the gas-phase reaction WF4 + H2 → WHF3 + HF was studied in PBE0-D3(BJ) (remark: not checked against measurements; the products need a change of spin; oxidative addition wasn't searched), where its enthalpy of activation, ΔH‡, at T = 298 K for a single step, with separated reactants as the zero of enthalpy equals 117.4 kJ/mol and its entropy of activation at 298 K and 1 bar (elementary step, from separated reactants) equals -110 J/(mol K). the reaction AlClF2* → AlClF* + F* on Al-terminated γ-TiAl(110) was studied in harmonic transition-state theory on optB88-vdW//rev-vdW-DF2 (remark: the same calculation in rev-vdW-DF2 missed its lab check on barriers), where its log10 of the forward rate constant in s⁻¹ at 200 °C equals 5.7, its log10 of the forward rate constant in s⁻¹ at 300 °C equals 7.0, its log10 of the forward rate constant in s⁻¹ at 400 °C equals 8.0, its log₁₀(k_−1/s⁻¹), reverse step, per site with θ = 1 for each reacting adsorbate, T = 300 °C equals 10.7 and its log10 of the reaction probability per incident gas molecule at 300 °C equals 0.0. the HI adsorption complex on clean Mo(110) (intact molecule, surface coverage 0.89 nm^-2) was studied in r²SCAN+rVV10 (remark: at best metastable, as a reacted form is lower in r2SCAN+rVV10), where its E_def(surface) equals 0.07 eV, its deformation energy of the adsorbate equals 0.07 eV, its interaction energy of the strained adsorbate and surface in the distortion/interaction analysis equals -1.15 eV, its nonlocal vdW term of the adsorption energy equals -0.29 eV, its change in vibrational zero-point energy (ZPE) due to adsorption equals 0.02 eV and its ω_max of the adsorbate (harmonic) equals 1672 cm^-1. Al_Ti at the 90° head-to-tail (101) DW in tetragonal PbTiO3 (-1 charge state, defect on the (0.5, 0.5, 0.5) site of the nonpolar parent phase's unit cell, one defect for every 89 Å² of wall) was studied in PBEsol on r²SCAN+rVV10 geometries (remark: not checked against measurements; the periodic cell distorts the wall's potential step; uncorrected for its images' field, which can attract the wall; a lower bound), where its E_a for domain-wall motion past the defect (overall, easy direction) equals 0.150 eV and its overall DW propagation barrier across the defect site (harder direction) equals 0.152 eV. The reaction P-O + HCl → P-Cl + H-O of one molecule with one P-O bond in PSG with a 1:8 P:Si atomic ratio (modeled as Si32P4O74) (attack on P in one PO4 unit, breaking a representative 1.57 Å bond to the O that bridges 1 P and 1 Si at 134°) was studied in r²SCAN on r²SCAN+rVV10 geometries (remark: not checked against measurements; the glass is a bond-switching model), where its E(pre-reaction complex) − E(empty glass) − E(free molecule) equals -0.17 eV. Within HSE06-D3(BJ)//r²SCAN+rVV10 with a CCSD(T) cluster correction, the etch step (*Si)GeI3 + H(g) → *Si• + GeHI3(g) (H• breaking the last Ge-Si back bond, from the Ge side) on Si(111):H with one H per top Si (1.15 nm² surface cell) (remark: this method missed its lab check on barriers; its electronic state is in doubt; semilocal DFT tends to lower or remove radicals' barriers) is found to have an E_a,rev (from the adsorbed products) of 1.19 eV and a max_(i<j) (E_j − E_i) along the reaction path, including desorption of 0.61 eV. Within ωB97M-V/SMD//B3LYP-D4, the intermediate in the aqueous cleavage of the Si-H bond of Si(SiH3)3-H (a cluster model of silicon) by water (helped by NH3) (3 further explicit waters, etchant at 1 mol/L, associative path; at this point: adduct) is found to have a WBI of the Si–H bond to the leaving group of 0.88, an IAO charge on the central Si atom of 0.38 e, an IAO partial charge of the leaving hydrogen atom of -0.16 e and a Wiberg index of the Si–O bond just formed of 0.38. Within PBE0-D3(BJ)//ωB97X-D3(BJ), the gas-phase dissociative ionization e⁻ + SiEt3Cl → SiEt3⁺ + Cl + 2 e⁻ (remark: not checked against measurements) is found to have a 0 K thermochemical limit for the reaction of 10.98 eV. A substitutional Al impurity at the Zr site complexed with an O vacancy in monoclinic ZrO2 [P2_1/c] (lowest-energy configuration for each charge state) was studied in HSE06 (remark: not checked against measurements), where its lowest principal value of the elastic dipole tensor for q = -1, E_F = E_VBM (positive = expansive) equals -13.9 eV, its intermediate principal value of the force dipole tensor (elastic dipole, positive for dilation of the crystal) in the -1 charge state, E_F at the valence band top equals -5.8 eV and its P_max(q = -1, E_F = E_VBM), largest eigenvalue of the elastic dipole tensor (positive = expansion) equals -2.4 eV. Within HSE06-D3(BJ)//r²SCAN+rVV10, the etch step (*N)2(*NH)SiF + H2O(g) → (*N)2SiF(OH)···*NH2 (H2O adding across the Si-N back bond (to *NH)) on β-Si3N4(0001) with 6.0 OH and 6.0 NH per nm² (1.50 nm² cell) (remark: not checked against measurements; the surface is metastable, as it has a lower form) is found to have a reactant adsorption energy (negative if bound) of -0.55 eV and an energy of reaction (infinitely separated reactants to product) of 0.67 eV. the bimolecular gas-phase exchange NbI5 + Zn(C2H5)2 → Nb(C2H5)I4 + Zn(C2H5)I was studied in CCSD(T)//ωB97X-D3(BJ) (remark: not checked against measurements), where its molar reaction enthalpy Δ_rH at T = 298 K equals -63.6 kJ/mol. Within CCSD(T)//PBE0-D3(BJ), the gas-phase reaction GaMe2(OiPr) + HF → GaMeF(OiPr) + CH4 (remark: not checked against measurements; the barrier from the reactants' complex may be much higher) is found to have an enthalpy of activation, ΔH‡, at T = 298 K for a single step, with separated reactants as the zero of enthalpy of 40.7 kJ/mol. Within r²SCAN on HSE06 geometries, a substitutional Cr impurity at the Ga site in monoclinic ZnGaInO4 [P2/m] (Ga and Zn ordered in rows, charge +1, spin 1, about Cs symmetry, nucleus: O with 1 Cr at 1.90 Å and 3 In at 2.23 to 2.27 Å, 1.9 Å from the atom with the most spin) (remark: in a test radical the isotropic part was over 25% off the all-electron value) is found to have a Fermi contact hyperfine coupling a_iso of ¹⁷O of -0.35 MHz and an axial component of the ¹⁷O hyperfine tensor, (A∥ − A_iso)/2 of 1.51 MHz. the gas-phase dissociative electron attachment e⁻ + GaMeI2 → GaI2⁻ + CH3 was studied in ωB97M-V//ωB97X-D3(BJ) (remark: not checked against measurements), where its 0 K thermochemical limit for the reaction equals -0.24 eV. The reaction Si-H + H2S → Si-SH + H2 of one molecule with one Si-H bond in amorphous SiN:H network in which H makes up 20% of the atoms (Si44N62H26 cell) (at one 1.48 Å bond picked for a low product, with the attacked Si bonded to 1 H and 3 N, and the leaving H to 1 Si, in the product) was studied in r²SCAN+rVV10 (remark: the glass is a bond-switching model), where its Bader charge on Si at the site of attack equals 2.96 e and its q_Bader(S of the molecule) equals -0.69 e. Within r²SCAN-D4//rev-vdW-DF2, Cr(C6H6)2(s) (molecular crystal, space group Pa-3, 4 formula units per primitive cell) (remark: the same calculation in rev-vdW-DF2 missed its lab check on differences between like compounds) is found to have a static sublimation energy without vibrational contributions of 87.3 kJ/mol, a latent heat of sublimation at 298 K of 82.5 kJ/mol and a dispersion component (D4) of the static energy of sublimation of 54.8 kJ/mol.